{"formula": "the reaction Ru(EtCp)(dmpd)* + H* → Ru(EtCp)* + Hdmpd* on Ru(10-11)", "case": "Hdmpd: 2,4-dimethyl-1,3-pentadiene, dmpd: 2,4-dimethylpentadienyl", "xc": "harmonic transition-state theory on RPBE//rev-vdW-DF2", "remark": "the path may rise further; only an estimate, as no saddle converged", "log₁₀(k_1/s⁻¹), forward step, per site with θ = 1 for each adsorbed reactant, T = 200 °C": 2.9, "log₁₀(k_1/s⁻¹), forward step, per site with θ = 1 for each adsorbed reactant, T = 300 °C": 4.6, "log₁₀(k_1/s⁻¹), forward step, per site with θ = 1 for each adsorbed reactant, T = 400 °C": 5.8, "log10 of the site-normalized backward rate constant in s⁻¹ at unit coverages, 300 °C": -18.5}
{"formula": "elementary step MoOCl3* + Al* → MoOCl2* + AlCl* on Mo(110)", "xc": "harmonic transition-state theory on optB88-vdW//rev-vdW-DF2", "remark": "the same calculation in rev-vdW-DF2 missed its lab check on barriers; the saddle is mainly another motion than the bond's breaking; further bonds break past the saddle", "log₁₀(k_1/s⁻¹), forward step, per site with θ = 1 for each adsorbed reactant, T = 200 °C": 8.0, "log₁₀(k_1/s⁻¹), forward step, per site with θ = 1 for each adsorbed reactant, T = 300 °C": 8.9, "log₁₀(k_1/s⁻¹), forward step, per site with θ = 1 for each adsorbed reactant, T = 400 °C": 9.5, "log10 of the site-normalized backward rate constant in s⁻¹ at unit coverages, 300 °C": 7.1}